First-principles data

[r²SCAN] YPd2Al2 [P4/nmm, tetragonal]: worst-axis resistivity scaling figure of merit ρ_0 × λ = 18.5 ×10⁻¹⁶ Ω m²
[HSE06] PuP5 [P21/m, monoclinic]: calculated smallest valence-to-conduction band separation at the same k-point = 1.29 eV
[r²SCAN+rVV10] K2NpGeS4 [P2/m, monoclinic]: size of the spin moment per neptunium atom with spin-orbit interaction included = 2.79 Bohr magnetons
[r²SCAN] TiNi3-type ThPd3 [P63/mmc, hexagonal]: absorption cross section per unit volume of a small sphere in water from 400 to 700 nm = 7.8 μm²/μm³, absorption cross section per unit volume of a small sphere in water from 700 to 1350 nm = 3.5 μm²/μm³
[r²SCAN+rVV10] Ca2SbSe [C2/m, monoclinic]: reflectance at 450 nm = 18 %, reflectance at 550 nm = 25 %, reflectance at 633 nm = 38 %, reflectance at 650 nm = 40 %
[r²SCAN+rVV10] C13H11BrF3NO4 [P-1, triclinic]: volume = 10 A^3/atom
[r²SCAN] Y2IrAuC [P4/mmm]: volume = 19 A^3/atom
[r²SCAN] Hf2ZrIr2In3 [Amm2, orthorhombic]: Re(ε) at 633 nm = 2.6, imaginary part of the dielectric function at 633 nm = 27